Computed values

r2SCAN with HSE06 band edges gives amorphous HfO₂ with a Sr₃Ca overlayer (remark: a learned potential made the glass; doubtful) a Schottky barrier Φp of 4.636 eV.

r2SCAN+rVV10 predicts that stannite-type Cu₂CdSnTe₄(101) covered by hexagonal MoTe₂(0001) has a work per unit area to separate the interface into two free surfaces of 0.24 J/m², a shortest nearest-neighbour distance across the interface of 3.65 Å and an interface dipole Δ of -0.21 eV.

r2SCAN+rVV10 gives R-3m RbNdSe2(10-11) on P-4m2 InGaP2(100) [zincblende (110)] a work per unit area to separate the interface into two free surfaces of 0.42 J/m², a shortest nearest-neighbour distance across the interface of 2.65 Å and an interface dipole Δ of -1.54 eV.

r2SCAN with hybrid band edges predicts that amorphous Y0.8Hf0.2O1.16N0.29 on GaN (remark: a learned potential made the glass) has a ΔEv (hole barrier) of -0.327 eV.

r2SCAN+rVV10 predicts that hexagonal Ti(0001) covered by SiO₂(101) (P4₁2₁2) (distorted by relaxation) (remark: this method missed its lab check) has an out-of-plane static permittivity of the film's bulk crystal of 4.01 and a bulk ε∞ of the film material along the surface normal of 2.25.

r2SCAN+rVV10 with HSE06 band edges predicts that the cubic AlAs(110)/cubic Ge(110) heterojunction has a valence band offset Ev(AlAs) − Ev(Ge) of -1.29 eV. Experimentally, the interface of Ge with AlAs has a valence band offset of 0.95 eV (in size, photoemission).

r2SCAN+rVV10 predicts that orthorhombic SrN₆(011) covered by monoclinic HfTe₃(001) (remark: this method failed a lab check: work of separation) has a work per unit area to separate the interface into two free surfaces of 0.26 J/m².

r2SCAN+rVV10 with HSE06 band edges gives the B1 MgO(100)/cubic Mg₃NF₃(100) heterojunction a valence band offset Ev(MgO) − Ev(Mg₃NF₃) of -1.11 eV and a conduction band offset Ec(MgO) − Ec(Mg₃NF₃) of 0.10 eV.

r2SCAN+rVV10 predicts that P-4m2 AlInAs2(100) [zincblende (110)] on F-43m BN(110) has a work per unit area to separate the interface into two free surfaces of 0.25 J/m², a shortest nearest-neighbour distance across the interface of 3.19 Å and an interface dipole Δ of 0.10 eV.

r2SCAN+rVV10 predicts that tetragonal PbTiO₃(210) covered by orthorhombic Ti₆Ge₅(011) has a shortest nearest-neighbour distance across the interface of 1.85 Å and an interface dipole Δ of 0.00 eV.

r2SCAN meta-GGA predicts that amorphous ZrO₂ with an Ir₃In overlayer (remark: a learned potential made the glass; this method failed a lab check: effective work function on HfO₂) has an EWF of 4.269 eV.

r2SCAN+rVV10 predicts that tetragonal Ti₄O₅(001) covered by tetragonal TiSb₂(110) has a work per unit area to separate the interface into two free surfaces of 1.28 J/m², a shortest nearest-neighbour distance across the interface of 2.65 Å and a V_CPD of 2.55 eV.

r2SCAN+rVV10 gives cubic ScN(100) covered by cubic TiW(100) [bcc (100)] (remark: this method failed a lab check: work of separation) a work per unit area to separate the interface into two free surfaces of 3.92 J/m².

r2SCAN meta-GGA predicts that CdS(0001) contacted by Pd₂B has an interface energy E_int of 0.78 J/m².

r2SCAN+rVV10 predicts that rhombohedral Th₃N₄(0001) covered by face-centered cubic Pd(100) has a shortest nearest-neighbour distance across the interface of 2.02 Å and an interface dipole Δ of 1.03 eV.

r2SCAN+rVV10 with HSE06 band edges gives the orthorhombic BaB₂Se₆(001)/tetragonal CdZnTe₂(100) [zincblende (110)] heterojunction a valence band offset Ev(BaB₂Se₆) − Ev(CdZnTe₂) of -0.72 eV and a conduction band offset Ec(BaB₂Se₆) − Ec(CdZnTe₂) of 0.34 eV.

r2SCAN meta-GGA predicts that CdZnTe₂(001) contacted by Ni has an interface energy E_int of 1.27 J/m².

r2SCAN meta-GGA predicts that crystalline AlTa on amorphous Al2O3 with 4.5 O/nm² between them (remark: a learned potential made the glass; this method failed its lab check) has an EWF of 3.694 eV.

r2SCAN with HSE06 band edges gives InGaAs₂(110) contacted by PdGe (remark: this method failed a lab check: a barrier's change between two contacts on one III–V crystal; this method failed a lab check: a barrier's change between two nitrides or other such compounds on Si or Ge) a Schottky barrier Φn of 0.03 eV and a Schottky barrier Φp of 0.48 eV.

r2SCAN+rVV10 with HSE06 band edges gives a film of rhombohedral Bi(0001) on rhombohedral KSmS₂(101̄1) (remark: this method failed a lab check: a barrier's change between two metals on one substrate; 4f levels left out) a Schottky barrier Φn of 1.13 eV and a Schottky barrier Φp of 1.96 eV.

r2SCAN+rVV10 predicts that γ-Mg₂GeO₄(110) covered by hexagonal MnBi(101̄0) (remark: this method failed a lab check: work of separation) has a work per unit area to separate the interface into two free surfaces of 1.31 J/m².

r2SCAN+rVV10 gives Pm-3m BaMoO3(100) on P63/mmc AuSn(10-10) a work per unit area to separate the interface into two free surfaces of 1.08 J/m², a shortest nearest-neighbour distance across the interface of 2.17 Å and a V_CPD of -1.15 eV.

r2SCAN+rVV10 with HSE06 band edges predicts that the cubic ScAuSn(110)/monoclinic Cu₂SnS₃(010) heterojunction has a valence band offset Ev(ScAuSn) − Ev(Cu₂SnS₃) of 0.89 eV and a conduction band offset Ec(ScAuSn) − Ec(Cu₂SnS₃) of 0.44 eV.

r2SCAN+rVV10 gives trigonal CaZn₂P₂(0001) covered by t-ZrO₂(100) a work per unit area to separate the interface into two free surfaces of 1.23 J/m², a shortest nearest-neighbour distance across the interface of 2.04 Å and an interface dipole Δ of -1.26 eV.

r2SCAN meta-GGA gives Ti2AlN on diamond(001) an interface energy E_int of 1.36 J/m².

r2SCAN+rVV10 with HSE06 band edges predicts that Fm-3m Pt(110) on C2/c VS4(11-1) (remark: this method failed a lab check: a barrier's change between two metals on one substrate) has a Schottky barrier Φn of 1.00 eV and a Schottky barrier Φp of 0.56 eV.

r2SCAN with hybrid band edges gives an amorphous Sr₀.₇Hf₀.₃O₁.₃ gate dielectric on GaN (remark: a learned potential made the glass; this method failed a lab check: barrier for electrons) a ΔEc (Sr₀.₇Hf₀.₃O₁.₃ relative to GaN) of 1.697 eV.

r2SCAN meta-GGA gives an amorphous Zr₀.₉La₀.₁O₁.₉₅ gate dielectric on GaN (remark: a learned potential made the glass) an insulator density of 5.356 g cm⁻³ and an electronic dielectric constant of the gate insulator of 4.471.

r2SCAN meta-GGA gives AlSb(001) contacted by LaZn₅ an interface energy E_int of 0.14 J/m².

r2SCAN+rVV10 gives trigonal ZrS₂(0001) covered by tetragonal TaO₂(100) (remark: this method failed a lab check: work of separation) a work per unit area to separate the interface into two free surfaces of 0.24 J/m².

r2SCAN meta-GGA gives amorphous Al₂O₃ with a crystalline Ta₃Al overlayer (remark: a learned potential made the glass) a vacuum work function of the separated metal slab of 4.493 eV and a work of separation W_sep without relaxation of 3.130 J/m².

r2SCAN+rVV10 predicts that hexagonal Nb₂AlC(0001) covered by tetragonal TiAl(101) has a work per unit area to separate the interface into two free surfaces of 4.52 J/m², a shortest nearest-neighbour distance across the interface of 2.66 Å and a V_CPD of -0.41 eV.